First-principles data

SnSiO4 (P21/c), (010) surface, 6.8 Å film
functional: DFT (PBEsol)
mean distance to the closest neighbouring atom: 1.781 Å
separation of the film's two opposite outermost atomic planes: 6.466 Å
shortest interatomic distance: 1.676 Å

γ-tungstic oxide, neutral O vacancy (site 6 of 6), supercell of 32 atoms, under tungsten-rich conditions
functional: optB86b-vdW
remark: doubtful: it includes the strain energy of another functional's geometry
ΔE_f: 1.7 eV

(010)-oriented titania-II surface (Pbcn), 11.2 Å thick film
functional: SCAN
electron affinity (EA): 4.5 eV
measured: TiO2 (rutile, P42/mnm): electron affinity = 4 eV

Au3Cu3Ni2 (P2/m)
functional: DFT-LDA
enthalpy of formation: 0.0 eV/atom

ordered EuSe0.25S0.75 (Pm-3m)
functional: DFT (PBE)
remark: doubtful
density of states N(E) averaged over approximately E_F ± 0.4 eV: 0.269 states/eV per atom
spin polarization near E_F: 81.09 %

(010)-oriented ordered Ta0.5Nb0.5B surface (Amm2), 8.2 Å thick film
functional: PET-OMAD-S (machine-learned potential)
surface energy: 3.9 J/m^2

BiLaO6Sc2 (R3), neutral O vacancy (3-fold site), 30-atom cell, μ_i = μ_i(pure element)
functional: DFT (PBEsol)
ΔE_f: 5.0 eV

CoMnNi6 (P4/mmm), neutral Ni vacancy (next to 4 Co and 8 Ni), 32-atom cell, μ_i = μ_i(pure element)
functional: MACE-MPA-0 (machine-learned potential)
ΔE_f: 1.8 eV

iron phosphorus trisulfide (C2/m), S-site Cl (site 1 of 2), doped with 16.7% chlorine
functional: DFT-LDA
remark: doubtful: the moment doesn't fit the electron count, so bands are partly filled on this k-mesh
net μ_spin per cell: 6.803 Bohr magnetons
maximum atom-resolved spin moment: 2.800 Bohr magnetons

ordered Mg0.5Cd0.25Zn0.25O (P3m1), O-site Cl (next to 1 Mg and 3 Zn), doped with 25% chlorine
functional: DFT-LDA
theoretical maximum gap around the Fermi energy: 0.318 eV
theoretical electronic gap between occupied and empty levels: 0.000 eV

TiTaNbN3 (Pmm2), neutral Ta-on-Ti antisite, 24-atom cell, from the pure elements
functional: DFT (PBEsol)
ΔE_f: 0.4 eV

InGa3P3As (P1)
functional: revTPSS
average volume per atom: 22 Å³ per atom

S5SeW3 (Cm), freestanding sheet, 2 monolayers
functional: HSE06@PBE
remark: doubtful
electron affinity (EA): 3.3 eV

CaGeSi (R3m)
functional: DFT (PBE)
enthalpy of formation: -0.4 eV/atom

ordered Hg0.5Zn0.5S (R3m), neutral Hg vacancy, simulation box of 28 atoms
functional: r2SCAN meta-GGA
remark: doubtful: the moment doesn't fit the electron count, so bands are partly filled on this k-mesh
theoretical maximum gap around the Fermi energy: 1.065 eV
theoretical electronic gap between occupied and empty levels: 0.000 eV

C2NbSc (R-3m), -0.5% in-plane biaxial strain, (0001)-oriented (pseudocubic {111})
functional: rev-vdW-DF2
density of states N(E) averaged over approximately E_F ± 0.4 eV: 0.176 states/eV per atom

ordered MgSn0.5Si0.5N2 (Pc)
functional: DFT (PBE)
remark: doubtful: it includes the strain energy of another functional's geometry
enthalpy of formation: -0.8 eV/atom

(010)-oriented ordered GeSe0.5Te0.5 surface (Cm), 6.1 Å thick film
functional: DFT (PBEsol)
valence band maximum below the vacuum level: 4.8 eV

strontium fluoride (I4/mmm), neutral Sr vacancy, (001)-oriented, in-plane biaxial strain of -2.25%, supercell size 24 atoms
functional: PBEsol+D3(BJ)
theoretical maximum gap around the Fermi energy: 7.088 eV
theoretical electronic gap between occupied and empty levels: 0.000 eV

Ru2TaTi (Pmma)
functional: DFT (PBE)
density of states N(E) averaged over approximately E_F ± 0.2 eV: 0.685 states/eV per atom

carbon (Fd-3m), N on a lattice site, 1/54 substitution
functional: DFT (PBEsol)
theoretical maximum gap around the Fermi energy: 3.043 eV
theoretical electronic gap between occupied and empty levels: 0.000 eV
measured: undoped C (diamond, Fd-3m): band gap = 5.5 eV (bulk)

(11-20)-oriented ordered InP0.5Sb0.5 surface (P3m1), 4.4 Å thick film
functional: r2SCAN meta-GGA
valence band maximum below the vacuum level: 5.5 eV

IGZO (R3m), Ga-site Cd, 1/4 substitution
functional: SevenNet-0 (machine-learned potential)
substitutional energy: 3.2 eV

ordered W0.75Mo0.25S2 (Cm), freestanding sheet, 2 monolayers
functional: MACE-MPA-0+D3(BJ) (machine-learned potential)
cleavage energy E_cl: 0.5 J/m^2